Computed values

Compound & Case & Functional & Remark & Segregation energy E_seg (zero: solute substituting in bulk CuAl₂, negative: bound) [eV] \\
\hline
substitutional Sn on the Al sublattice at the Σ5 (310)/[001] STGB in θ-CuAl₂ & substitutional at the most open Al site, one solute per 0.91 nm² & DFT-r2SCAN & not checked against measurements & -0.27 \\